DFT results

With DFT (PBEsol), we obtain for the neutral Sr vacancy in monoclinic ordered SrIn$_{0.5}$Al$_{3.5}$ (space group C2) (30-atom host supercell, chemical potentials taken from the elemental phases) (remark: doubtful) a formation energy E$_{f}$ of 2.9 eV.